{"compound": "rutile (TiO2)", "measured": "a = 4.594, c = 2.958 Å (rutile, 298 K), density = 4.26 g/cm³ (rutile, white pigment)", "method": "DFT (PBEsol)", "lattice constant a [Å]": 4.594, "lattice constant c [Å]": 2.942, "density [g/cm³]": 4.270, "mean distance to the nearest neighbour [Å]": 1.944}
{"compound": "Cs2HgS2", "space_group": "Pbam", "system": "-2.4% biaxial strain in the (010) plane", "method": "DFT (PBEsol)", "mean electron effective mass [m_e]": 0.56}
{"compound": "ZnSiN2", "space_group": "#160", "method": "DFT (LDA)", "mean electron effective mass [m_e]": 0.45}
{"compound": "ZrVC2", "space_group": "#123", "method": "AM05", "remark": "doubtful: it includes the strain energy of another functional's geometry", "formation energy [eV/atom]": -0.49}
{"compound": "Na2PtO2", "space_group": "#71", "method": "DFT (r2SCAN)", "static dielectric constant": 8.1}
{"compound": "Cs2NaAlCl6", "space_group": "#225", "method": "PET-OMat-S+D3(BJ) (machine-learned potential)", "longitudinal speed of sound in a polycrystal [km/s]": 3.654, "transverse speed of sound in a polycrystal [km/s]": 2.099, "elastic Debye temperature [K]": 231.2}
{"compound": "MoCl6", "space_group": "#229", "method": "DFT (LDA)", "calculated smallest direct gap [eV]": 1.406}
{"compound": "Ta2Nb2CN3", "space_group": "#8", "system": "-1.5% uniaxial strain along [100]", "method": "DFT (PBE)", "volume [Å³/atom]": 10.9}
{"compound": "LaCo2F8", "space_group": "#121", "method": "PBE+U", "net magnetic moment [μB/atom]": 0.64}
{"compound": "HgGeSe2", "space_group": "#31", "system": "+2.4% biaxial strain in the (001) plane", "method": "DFT (PBE)", "remark": "doubtful: it relaxed to a cell whose proportions differ from the given one's by over 8%", "mean electron effective mass [m_e]": 0.37}
{"compound": "CuNi", "space_group": "#187", "system": "at 5 GPa", "method": "DFT (r2SCAN)", "mean Fermi velocity [10⁵ m/s]": 3.734}
{"compound": "SrNbNi4O8", "space_group": "#83", "method": "PBE+U", "volume [Å³/atom]": 12.0}